{"formula": "a-InZnO (In:Zn = 5:1)", "case": "12 O atoms (those within 4 Å of the defect) at interstitial H (charge -1; as H on metal; nearest metals In at 1.8 Å, In at 2.3 Å, In at 2.4 Å, In at 3.6 Å and In at 3.7 Å)", "xc": "DFT-r2SCAN", "remark": "not checked against measurements; a learned potential made the glass; usually not the lowest form at this charge; includes a lasting rearrangement of the glass; without the cell's charged background, about 0.2 eV higher per unit of positive charge", "site-averaged initial-state O 1s CLBE shift relative to the same sites without the defect [eV]": 0.19}
{"formula": "MoF6 adsorbed on bare MgO(100)", "case": "coverage 0.71 per nm², intact", "xc": "ωB97M-V//r²SCAN+rVV10", "remark": "not checked against measurements; a bond of the surface opens", "E_slab+ads − E_slab − E_ads,free [eV]": -2.20}
{"formula": "substitutional La on the Zr site in amorphous ZrB2", "case": "avg. over sites", "xc": "DFT-r2SCAN", "remark": "not checked against measurements; a learned potential made the glass; sites were chosen for an easy hop of the host's atom", "vacancy binding energy, E_b, with a neighbouring Zr vacancy (positive if attractive) [eV]": 0.55, "E_m into a neighbouring V_Zr [eV]": 0.53, "Q − Q_self for the vacancy hop, with Zr as the self-diffusing atom (barrier difference less binding) [eV]": -1.47}
{"formula": "amorphous In-Zn oxide (In:Zn = 2:1)", "case": "In atom (bonded to 6 O; 3.93 Å from the defect) at interstitial H (charge -1; as H on metal; nearest metals In at 1.8 Å, In at 2.1 Å, In at 2.4 Å, Zn at 3.0 Å and Zn at 3.1 Å)", "xc": "DFT-r2SCAN", "remark": "not checked against measurements; a learned potential made the glass; usually not the lowest form at this charge; without the cell's charged background, about 0.2 eV higher per unit of positive charge; with the core hole its sign may differ", "initial-state In 1s core-level binding energy shift relative to the In average in the defect-free film [eV]": -1.06, "initial-state chemical shift of the In 1s XPS binding energy from the same atom's defect-free value [eV]": -0.30}
{"formula": "bare Ge(100), with buckled dimers (p(2×2))", "case": "recoil ejection of Ge from the surface, kick 50° from the outward normal at a random open azimuth to the Ge atom, which has 3 Ge-Ge bonds to the surface and is outermost, 1.28 nm² cell at 0 K", "xc": "r²SCAN molecular dynamics", "remark": "this method missed its lab check on differences between elements' cohesive energies; a weaker kick sends it skimming sideways, and might free it in the end", "minimum recoil energy for ejection [eV]": 10.7, "recoil threshold in units of the frozen-atom removal energy": 2.07}
{"formula": "gaseous Hf(iPr)(NMe2)3", "case": "name: tris(dimethylamido)(isopropyl)hafnium", "xc": "B2GP-PLYP-D3(BJ)//ωB97X-D3(BJ)", "remark": "not checked against measurements; the ion is at best metastable", "adiabatic EA [eV]": -0.70, "vertical detachment energy (VDE) of the anion [eV]": 0.24}
{"formula": "monoclinic ZrO2", "sg": "P21/c", "case": "Pd on Zr's site, charge +1, spin 1/2, about C1 symmetry, nucleus: O with 1 Pd at 1.97 Å and 3 Zr at 2.18 to 2.32 Å, 3.97 Å from the atom with the most spin", "xc": "DFT-HSE06", "remark": "a lower, rearranged state exists", "¹⁷O hyperfine coupling (A_xx + A_yy + A_zz)/3 [MHz]": 4.37, "anisotropic ¹⁷O hyperfine coupling constant b (A∥ = a + 2b) [MHz]": 2.92, "e²qQ/h for ¹⁷O [MHz]": -7.28, "quadrupole asymmetry parameter": 0.12, "Voronoi spin population of the atom [electrons]": -0.010, "atomic s spin population ρ_s (PAW sphere) [electrons]": -0.001}
{"formula": "single Zr atom on free-standing monolayer 1H-MoSe2 with one Se of the top layer substituted by O", "case": "at the site where it settles coming from above", "xc": "r²SCAN+rVV10", "remark": "this method missed its lab check", "h above the central plane of the sheet [Å]": 2.30}
{"formula": "Sb2Te3", "sg": "R-3m", "case": "tetradymite structure, uniaxial tensile stress along [0001]", "xc": "r²SCAN+rVV10", "deformation energy ΔE at 1% strain in tension [meV atom⁻¹]": 0.3, "deformation energy ΔE at 2.5% strain in tension [meV atom⁻¹]": 1.5, "deformation energy ΔE at 5% strain in tension [meV atom⁻¹]": 5.5, "deformation energy ΔE at 7.5% strain in tension [meV atom⁻¹]": 11.0, "deformation energy ΔE at 8.8% strain in tension [meV atom⁻¹]": 14.2, "deformation energy ΔE at 10% strain in tension [meV atom⁻¹]": 17.4}
{"formula": "ZnO", "sg": "P63mc", "case": "B4 phase, under constant hydrostatic compression at 8 GPa", "xc": "DFT-r2SCAN", "unit cell dimension a [Å]": 3.189, "c [Å]": 5.132}
{"formula": "V_O with added N near the a-HfO2/a-InGaZn4O7 interface", "case": "depth in a-HfO2 = 0.2 Å, relative to interface 1", "xc": "DFT-HSE06", "remark": "one site in one model", "M_tot (spin) for charge state +4 [μ_B]": 1, "nearest-neighbor distance of the N atom, to O, charge state +4 [Å]": 1.302, "IAO partial charge on N (charge state +4) [e]": -0.02, "Hirshfeld spin moment of the N atom carrying the most spin, charge state +4 [μ_B]": 0.54}
{"formula": "heavily thallium-doped Si3Ge (P-4m2) with 12.5% germanium-site substitution (1.5×10²¹ cm⁻³)", "case": "ordered alloy supercell, periodic charge-neutral doping, pristine r2SCAN lattice constants, SOC not included", "xc": "HSE06 on r²SCAN geometries", "remark": "not checked against measurements; the band is ill-defined at some k-points", "Fermi-surface spectral weight of the unfolded band [%]": 66, "Tl-projected weight of the band at E_F [%]": 13, "projected weight of the undoped band on the atom to be replaced, at the Fermi surface [%]": 4.2}